DFT results

With PBE, we obtain for MoSiC2 (P63mc, hexagonal) a density of states N(E) averaged over approximately E_F ± 0.2 eV of 0.343 states/eV per atom.

Calculations on PdAuGaSb (P3m1, trigonal) (using the PdAuSnSb cell parameters) with r2SCAN yield a density of states N(E) averaged over approximately E_F ± 0.2 eV of 0.440 states/eV per atom and an average band velocity magnitude at E_F of 7.152 10⁵ m/s.